Formula	Symmetry	System	Functional	Remark	Nitrogen-14 hyperfine interaction tensor eigenvalue closest to zero [MHz]	¹⁴N A-tensor eigenvalue of intermediate magnitude [MHz]	¹⁴N hyperfine A-tensor eigenvalue with the largest absolute value [MHz]	Core spin-polarisation contribution to the ¹⁴N Fermi contact term [MHz]
beta-trisilicon tetranitride	P6_3/m	Vac(N) defect, charge 0, spin 1/2, on the N site with 3 Si at a mean 1.73 Å, about Cs symmetry, nucleus: N with 3 Si at 1.73 to 1.74 Å, 1.74 Å from the atom with the most spin, mean of 2 alike	HSE06	-	15.5	15.7	22.4	-1.77
wurtzite AlN	P63mc	vacancy of Al next to interstitial H, charge -1, spin 1/2, about Cs symmetry, nucleus: N with 4 Al at 1.89 to 1.93 Å, 2.87 Å from the atom with the most spin, mean of 2 alike	HSE06	-	1.87	1.91	8.30	-1.95
Si2N2O	Cmc21	Al on Si's site next to a vacancy of N, charge +1, spin 1/2, about C1 symmetry, nucleus: N with 3 Si at 1.69 to 1.75 Å, 3.23 Å from the atom with the most spin	HSE06	this charge is never the stable one; not fully relaxed	6.08	6.21	20.4	-4.54
hexagonal gallium mononitride	-	Fe(Ga) defect, charge -1, spin 2, about Cs symmetry, nucleus: N with 3 Ga at 1.90 to 1.91 Å and 1 Fe at 2.06 Å, 2.06 Å from the atom with the most spin	HSE06	-	2.10	2.53	3.93	-0.41
c-boron nitride	-	Vac(N) defect, charge 0, spin 1/2, about D2d symmetry, nucleus: N with 4 B at 1.56 Å, 3.89 Å from the atom with the most spin, mean of 8 alike	HSE06	-	0.76	0.80	1.27	-0.11
cubic yttrium sesquioxide	Ia-3	N(O) defect, charge +2, spin 1/2, about C1 symmetry, nucleus: N with 1 O at 1.38 Å and 3 Y at 2.30 to 2.58 Å, part of the defect and with the most spin	HSE06	-	-12.3	-14.9	90.0	-34.1
indium gallium zinc oxide (InGaZnO4)	P2/m	N(O)–Zn(Ga) center, Ga and Zn ordered in rows, charge +1, spin 1/2, on the O site with 2 Ga and 2 Zn at a mean 1.99 Å, about Cs symmetry, nucleus: N with 1 O at 1.35 Å, 1 Ga at 1.88 Å and 2 Zn at 2.18 to 2.20 Å, part of the defect and with the most spin	HSE06	this charge is never the stable one	-6.58	-8.53	78.8	-28.6